CrCl2 (Pnnm): calculated and measured properties

### Density
| source | value | notes |
|---|---|---|
| r²SCAN+U | 2.9 g/cm³ | calculated |
| r²SCAN+U+rVV10 | 3.03 g/cm³ | calculated |
| r2SCAN | 2.93 g/cm³ | calculated |
| PBE | 2.66 g/cm³ | calculated |
| r²SCAN+rVV10 | 3.07 g/cm³ | calculated |
| experiment | 2.878 g/cm³ | orthorhombic |
| experiment | 2.88 g/cm³ | 298 K |

### Curie-Weiss temperature
| source | value | notes |
|---|---|---|
| r²SCAN+U | -5.1 K | calculated |
| experiment | -149 K | magnetic susceptibility |